With hybrid DFT (HSE06), we obtain for the Mg2Rh (001) surface in Cmcm (t_film = 13.4 Å) a work function of 3.49 eV.
With TM, we obtain for the MgNiSi (010) surface in Pnma (t_film = 4.0 Å) a work function of 3.79 eV.
Calculations on the (100) surface of CaRuCuSi2 in I-4m2 (9.9 Å film) with r2SCAN+SOC yield a work function of 4.02 eV.
Calculations on the Al2AuCa (001) surface in Cmcm (t_film = 14.0 Å) with DFT (r2SCAN) yield a work function of 4.17 eV.
Calculations on the MgS3Y2 (110) surface in I4/mmm (t_film = 10.7 Å) with DFT (LDA) yield a work function of 2.81 eV.
Calculations on the CuTa (001) surface in P4/nmm (t_film = 15.1 Å) with DFT (PBEsol) yield a work function of 5.26 eV.
With hybrid DFT (HSE06), we obtain for the PtV (110) surface in P4/mmm (t_film = 17.0 Å) a work function of 4.71 eV.
Calculations on the AlRu4Ta3 (110) surface in P4/mmm (t_film = 4.3 Å) with DFT (PBEsol) yield a work function of 4.58 eV.
With hybrid DFT (HSE06), we obtain for the (110) surface of HfPd2Ag in P4/mmm (9.6 Å film) a work function of 4.35 eV.
Calculations on the Co2Ni2Ru3 (010) surface in Cm (t_film = 3.9 Å) with DFT (PBEsol) yield a work function of 4.52 eV.
With DFT (PBEsol), we obtain for the Ir3MoTi4 (100) surface in I4/mmm (t_film = 10.9 Å) a work function of 4.62 eV.
With HSEsol, we obtain for the CrMn4Nb5 (110) surface in P4/mmm (t_film = 8.6 Å) (remark: doubtful) a work function of 4.46 eV.
With mBEEF, we obtain for the (110) facet of Z phase (CrNNb) (t_film = 4.2 Å) a work function of 3.77 eV.
Calculations on the (010) surface of SrAg2GaSn in Imm2 (4.5 Å film) with hybrid DFT (HSE06) yield a work function of 3.50 eV.
With DFT (r2SCAN), we obtain for a sheet of TiS5 in Cmcm (2 layers) (remark: doubtful) a work function of 5.24 eV.
Calculations on a (110) film of Mg4Ag5Zn (about 9 Å thick, with In for the outermost Mg) with HSE12s yield a work function of 4.44 eV.
Calculations on the ScTe (110) surface in P4/nmm (t_film = 8.4 Å) with hybrid DFT (HSE06) (remark: doubtful) yield a work function of 3.19 eV.
Calculations on the Al2PtSr (10-10) surface in R-3m (t_film = 9.9 Å) with hybrid DFT (HSE06) yield a work function of 3.07 eV.
With DFT (r2SCAN), we obtain for the AgLaNiSi2 (100) surface in P4/nmm (t_film = 8.3 Å) a work function of 3.91 eV.
With vdW-DF-cx, we obtain for the SbSiTi (100) surface in P4/nmm (t_film = 7.2 Å) a work function of 4.10 eV.
With hybrid DFT (HSE06), we obtain for the AlCu3Pt4 (100) surface in C2/m (t_film = 5.9 Å) a work function of 5.02 eV.
Calculations on the AlSc4Zn3 (11-20) surface in R-3m (t_film = 11.7 Å) with DFT (r2SCAN) yield a work function of 3.93 eV.
With hybrid DFT (HSE06), we obtain for the (10-10) surface of Pd3Ni3Ge2Si in P-62m (10.7 Å film) a work function of 4.60 eV.
With DFT (r2SCAN), we obtain for the Ag4Ge2Sr (100) surface in Cmmm (t_film = 11.0 Å) a work function of 3.94 eV.